PET-MAD-S 1.6 (machine-learned potential) predicts that the (11-20) facet of Be2K2AsP (P-6m2) (5.7 Å thin film) has a surface formation energy of 0.6 J m-2.
r2SCAN predicts that the (110) surface of zinc-blende CdTe (F-43m) (13.6 Å film) has a surface formation energy of 0.3 J m-2.
PBE gives the (0 0 1) facet of Bi2ZnO6 (P4_2/mnm) (19.9 Å thin film) a surface formation energy of 1.4 J m-2.
PBEsol gives the (1 1 0) facet of In2O3 (indium oxide) (C2/m) (9.5 Å thin film) a surface formation energy of 1.3 J m-2.
LDA gives the (11-20) facet of 9R-zinc sulfide (5.6 Å thin film) a surface formation energy of 0.7 J m-2.
PW91 gives the (0 1 0) facet of CdAs (Pbca) (11.7 Å thin film) (remark: doubtful: it includes the strain energy of another functional's geometry) a surface formation energy of 0.5 J m-2.
PBEsol predicts that the (0 0 1) facet of B-tantalum pentoxide (13.4 Å thin film) has a surface formation energy of 1.7 J m-2.
MEAM (force field) predicts that the (0 0 1) facet of FeCo (P2/c) (8.0 Å thin film) has a surface formation energy of 2.3 J m-2.
r2SCAN predicts that the (1 0 0) facet of Ni2CoSi6 (I4/mmm) (5.7 Å thin film) has a surface formation energy of 1.7 J m-2.
LAK gives the (11-20) facet of GaCaGeH (P3m1) (10.4 Å thin film) (remark: doubtful: it includes the strain energy of another functional's geometry) a surface formation energy of 0.8 J m-2.
PBE predicts that the (1 0 0) facet of Cr2WNbN2 (P4/nmm) (7.5 Å thin film) (remark: doubtful) has a surface formation energy of 2.9 J m-2.
PBEsol predicts that the (1 0 0) facet of GaIn2Sb2As (Imm2) (8.8 Å thin film) has a surface formation energy of 0.4 J m-2.
PBEsol predicts that the (1 0 0) facet of FeNi (C2/m) (16.2 Å thin film) has a surface formation energy of 2.3 J m-2.
CHGNet 0.3.0 (machine-learned potential) gives the (100) surface of Pd4S (P-421c) (5.2 Å film) a surface formation energy of 0.5 J m-2.
SCC-DFTB (tight binding) gives the (1 1 1) facet of Ag (silver) (14.0 Å thin film) a surface formation energy of 1.0 J m-2. As measured, Ag (Fm-3m) has a mean surface energy of 1.14 J/m².
PBEsol gives the (0 0 1) facet of B20 AlPt (4.9 Å thin film) (remark: doubtful: it includes the strain energy of another functional's geometry) a surface formation energy of 1.8 J m-2.
SCAN predicts that the (001) surface of HgSb4 (P21/c) (19.1 Å film) (remark: doubtful: it includes the strain energy of another functional's geometry) has a surface formation energy of 0.4 J m-2.
PBEsol predicts that the (001) surface of CrB-type CaSi (Cmcm) (7.7 Å film) has a surface formation energy of 0.9 J m-2.
r2SCAN gives the (0001) facet of hcp cobalt (P6_3/mmc) (18.1 Å thin film) a surface formation energy of 2.2 J m-2. As measured, Co (β (HCP), P63/mmc) has a mean surface energy of 2.1 J/m².
LDA gives the (001) surface of TiGeSi (C2/c) (8.6 Å film) (remark: doubtful: it includes the strain energy of another functional's geometry) a surface formation energy of 2.1 J m-2.
EAM (force field) predicts that the (0 1 0) facet of CuAl2 (copper dialuminide) (Cmmm) (17.4 Å thin film) has a surface formation energy of 1.3 J m-2.
PET-OMat-S (machine-learned potential) predicts that the (0 1 0) facet of Pd5PtSi3 (Amm2) (16.8 Å thin film) has a surface formation energy of 1.4 J m-2.
RPBE gives the (0 1 0) facet of AlCuPt (Ima2) (13.1 Å thin film) (remark: doubtful: it includes the strain energy of another functional's geometry) a surface formation energy of 1.1 J m-2.
r2SCAN gives the (0001) surface of β-Si3N4 (P63/m) (7.3 Å film) a surface formation energy of 3.0 J m-2. In the lab, Si3N4 (phase not stated) shows a mean surface energy of 1.8 J/m² (powder, clean, not oxidised).